DFT results

formula & symmetry & method & result \\
\hline
ordered ZrBr$_{1.5}$Cl$_{1.5}$ & P-62m & r2SCAN+rVV10 & lowest optical vibration 58 cm⁻¹; highest vibration at Γ, with the longitudinal shift 331 cm⁻¹ \\
B2 NaCl & Pm-3m & r2SCAN+rVV10 & lowest optical vibration 109 cm⁻¹; highest vibration at Γ, with the longitudinal shift 239 cm⁻¹; frequency of Na in step with its own copies 128 cm⁻¹ \\
NaInTe2 & R-3m & r2SCAN+rVV10 & lowest optical vibration 61 cm⁻¹; highest vibration at Γ, with the longitudinal shift 187 cm⁻¹ \\
TeO$_2$ & P2$_1$2$_1$2$_1$ & r2SCAN+rVV10 & lowest optical vibration 56 cm⁻¹; highest vibration at Γ, with the longitudinal shift 818 cm⁻¹; total width of the hyperbolic ranges 430 cm⁻¹ \\